DFT results

Cr-Pd-Cu compound CrPd7Cu4 [C2/m] by r²SCAN -> mean Bader basin volume (Cr) 10.2 Å³, mean Bader basin volume (Pd) 15.8 Å³, mean Bader basin volume (Cu) 11.2 Å³
Li2Sn(OH)6 [P21/c] by r²SCAN -> mean Bader basin volume (Li) 3.1 Å³, mean Bader basin volume (Sn) 10.0 Å³, mean Bader basin volume (O) 16.5 Å³, mean Bader basin volume (H) 1.9 Å³
Sr-Pt-In compound Sr2Pt2In3 [C2/m] by r²SCAN -> mean Bader basin volume (Sr) 20.0 Å³, mean Bader basin volume (Pt) 29.3 Å³, mean Bader basin volume (In) 25.1 Å³
C4H12Br4CuN2 [C2/c] by r²SCAN+rVV10 -> mean Bader basin volume (N) 10.4 Å³, mean Bader basin volume (H) 4.9 Å³, mean Bader basin volume (Cu) 14.5 Å³, mean Bader basin volume (C) 7.7 Å³, mean Bader basin volume (Br) 39.5 Å³
thallium bismuth sulfide (Tl5BiS4) [C2/m] by r²SCAN+rVV10 -> mean Bader basin volume (Tl) 30.6 Å³, mean Bader basin volume (Bi) 21.8 Å³, mean Bader basin volume (S) 27.4 Å³
Dy2Mo3O10(SeO3)2·H2O [P21/m] by r²SCAN -> mean Bader basin volume (Dy) 13.2 Å³, mean Bader basin volume (Mo) 9.1 Å³, mean Bader basin volume (H) 1.7 Å³, mean Bader basin volume (Se) 15.2 Å³, mean Bader basin volume (O) 14.7 Å³
ThNF [R-3m] by r²SCAN -> mean Bader basin volume (Th) 18.5 Å³, mean Bader basin volume (N) 15.7 Å³, mean Bader basin volume (F) 13.0 Å³
scandium titanium niobium nitride (Sc3TiNb3N8) [R-3m] by r²SCAN -> mean Bader basin volume (Sc) 8.7 Å³, mean Bader basin volume (Ti) 7.1 Å³, mean Bader basin volume (Nb) 10.7 Å³, mean Bader basin volume (N) 12.9 Å³
magnesium iridium silicide (Mg3Ir2Si3) [Pnma] by r²SCAN -> mean Bader basin volume (Mg) 6.2 Å³, mean Bader basin volume (Ir) 32.4 Å³, mean Bader basin volume (Si) 17.5 Å³
Y3SbTe2 [P-3m1] by r²SCAN+rVV10 -> mean Bader basin volume (Y) 17.1 Å³, mean Bader basin volume (Sb) 41.4 Å³, mean Bader basin volume (Te) 41.1 Å³
Sr-Pd-Ga-Al compound Sr2Pd2GaAl [Ibam] by r²SCAN -> mean Bader basin volume (Sr) 22.2 Å³, mean Bader basin volume (Pd) 36.0 Å³, mean Bader basin volume (Ga) 17.8 Å³, mean Bader basin volume (Al) 10.6 Å³
roterbärite (PdCuBiSe3) by r²SCAN -> mean Bader basin volume (Bi) 26.1 Å³, mean Bader basin volume (Cu) 14.6 Å³, mean Bader basin volume (Pd) 19.6 Å³, mean Bader basin volume (Se) 26.1 Å³
SnMnCu2Te2Se2 [C2] by r²SCAN+rVV10 -> mean Bader basin volume (Cu) 16.1 Å³, mean Bader basin volume (Mn) 16.3 Å³, mean Bader basin volume (Sn) 24.0 Å³, mean Bader basin volume (Te) 37.3 Å³, mean Bader basin volume (Se) 30.4 Å³
D019 WIr3 [P63/mmc] by r²SCAN -> mean Bader basin volume (W) 12.0 Å³, mean Bader basin volume (Ir) 15.3 Å³
Hf-Nb-Sn compound HfNbSn4 [I4/mcm] by r²SCAN -> mean Bader basin volume (Hf) 16.9 Å³, mean Bader basin volume (Nb) 17.4 Å³, mean Bader basin volume (Sn) 26.9 Å³
europium tantalum oxide (Eu2Ta2O7) [Cmcm] by r²SCAN -> mean Bader basin volume (Eu) 17.9 Å³, mean Bader basin volume (Ta) 9.2 Å³, mean Bader basin volume (O) 14.0 Å³
Mg-Ag-Zn compound Mg2AgZn [Pmmm] by r²SCAN -> mean Bader basin volume (Mg) 6.3 Å³, mean Bader basin volume (Ag) 30.0 Å³, mean Bader basin volume (Zn) 28.1 Å³
Ca4AlSn3 [I4/mcm] by r²SCAN -> mean Bader basin volume (Ca) 15.9 Å³, mean Bader basin volume (Al) 20.0 Å³, mean Bader basin volume (Sn) 46.1 Å³
barium iridium hydride (Ba3Ir2H12) [P-3m1] by r²SCAN -> mean Bader basin volume (Ba) 26.9 Å³, mean Bader basin volume (Ir) 20.3 Å³, mean Bader basin volume (H) 9.2 Å³
yttrium iridium germanide (Y2IrGe) [P21/m] by r²SCAN -> mean Bader basin volume (Y) 16.0 Å³, mean Bader basin volume (Ir) 30.7 Å³, mean Bader basin volume (Ge) 27.1 Å³
Zr-Au-In compound Zr2Au2In [P4/mbm] by r²SCAN -> mean Bader basin volume (Zr) 14.8 Å³, mean Bader basin volume (Au) 25.2 Å³, mean Bader basin volume (In) 23.1 Å³
barium silver gold silicide (Ba2AgAu6Si) [R-3m] by r²SCAN -> mean Bader basin volume (Ba) 28.4 Å³, mean Bader basin volume (Ag) 20.4 Å³, mean Bader basin volume (Au) 26.4 Å³, mean Bader basin volume (Si) 10.2 Å³
Ni3PdSi4 [P21/m] by r²SCAN -> mean Bader basin volume (Ni) 12.1 Å³, mean Bader basin volume (Pd) 16.6 Å³, mean Bader basin volume (Si) 12.1 Å³
francium rhenium fluoride (FrReF8) [P4/nmm] by r²SCAN -> mean Bader basin volume (Fr) 39.5 Å³, mean Bader basin volume (Re) 7.5 Å³, mean Bader basin volume (F) 14.7 Å³
La-Co-Pd compound La3Co7Pd2 [R-3m] by r²SCAN -> mean Bader basin volume (La) 20.1 Å³, mean Bader basin volume (Co) 15.0 Å³, mean Bader basin volume (Pd) 17.4 Å³
Co-Ir-Ga compound Co3IrGa4 [I4/mmm] by r²SCAN -> mean Bader basin volume (Co) 11.9 Å³, mean Bader basin volume (Ir) 18.8 Å³, mean Bader basin volume (Ga) 11.1 Å³
francium silver neptunium selenide (FrAgNpSe3) [Cmcm] by r²SCAN+rVV10 -> mean Bader basin volume (Fr) 41.1 Å³, mean Bader basin volume (Ag) 20.7 Å³, mean Bader basin volume (Np) 20.3 Å³, mean Bader basin volume (Se) 33.8 Å³
thallium magnesium bromide (Tl2MgBr8) [C2/c] by r²SCAN+rVV10 -> mean Bader basin volume (Tl) 24.0 Å³, mean Bader basin volume (Mg) 6.0 Å³, mean Bader basin volume (Br) 37.7 Å³
lanthanum rhodium silicide (La2RhSi) [R3m] by r²SCAN+rVV10 -> mean Bader basin volume (La) 35.2 Å³, mean Bader basin volume (Rh) 24.5 Å³, mean Bader basin volume (Si) 21.5 Å³
cobalt nickel silicide (Co3NiSi8) [Pm-3m] by r²SCAN -> mean Bader basin volume (Co) 13.3 Å³, mean Bader basin volume (Ni) 13.6 Å³, mean Bader basin volume (Si) 12.2 Å³
barium copper indium nitride (Ba6CuIn2N) [C2/m] by r²SCAN -> mean Bader basin volume (Ba) 33.6 Å³, mean Bader basin volume (Cu) 33.4 Å³, mean Bader basin volume (In) 68.2 Å³, mean Bader basin volume (N) 19.5 Å³
Ca-La-Ga compound CaLa3Ga2 [Pmc21] by r²SCAN -> mean Bader basin volume (Ca) 17.0 Å³, mean Bader basin volume (La) 27.9 Å³, mean Bader basin volume (Ga) 37.9 Å³